DFT results

TiPd6Cu in P4/mmm
functional: r²SCAN
V/N: 14.5 Å3/atom